Simulation summary

Q: What does r2SCAN give for monoclinic VMnB$_{2}$ (C2/c)?
A: The theoretical band gap E$_{g}$ is 0.00 eV.

Task: estimate the r2SCAN result for monoclinic tantalum tetrachloride (TaCl$_{4}$) (C2/m).
Answer: ε$_{elec}$ from r2SCAN 4.05

Task: estimate the r2SCAN result for rhombohedral Nb$_{3}$Mo$_{3}$Re$_{2}$ (R32).
Answer: E$_{form}$ -0.14 eV per atom

Task: estimate the r²SCAN+U result for rhombohedral NaNiAsO$_{4}$ (R-3).
Answer: E$_{form}$ -1.64 eV per atom

Task: estimate the r²SCAN+U result for hexagonal Rb$_{2}$NiPdF$_{6}$ (P6$_{3}$/mmc).
Answer: crystallographic density D$_{x}$ 4.91 g cm⁻³ and formation energy with respect to competing phases 6 meV/atom

Q: What does r2SCAN give for tetragonal Sr$_{2}$MnNiSi$_{2}$ (P4/nmm)?
A: The maximum atomic magnetic moment μ$_{max}$ is 3.78 Bohr magnetons, the magnetisation μ$_{0M}$ is 0.00 T, the magnitude of the spin polarisation P at the Fermi energy is 0.0 % and the energy of the lowest non-ferromagnetic order relative to the ferromagnetic state is -286 meV per magnetic atom.

Q: What does DD-r²SCANH with spin-orbit coupling give for wolframite indium tantalate?
A: The DD-r²SCANH E$_{g}$(min. direct) − E$_{g}$(fundamental) is 0.17 eV.

Task: estimate the r²SCANh result for Sr2HfGeO6 (I4/m).
Answer: volume per atom 12.2 Å^3/atom